Computed values

a regular As-As bond with added Cl near the interface of Al2O3 on As-terminated In0.5Ga0.5As(001) (1.2 Å into the In0.5Ga0.5As from interface 1, the upper As-terminated (001) face of In0.5Ga0.5As against Al2O3) was studied in HISS (remark: one site in one model; one charge is only metastable; includes a wider rearrangement of the stack; the same calculation in HSE06 missed its lab check), where its (+2/+1) charge transition level above the VBM of In0.5Ga0.5As equals -0.10 eV.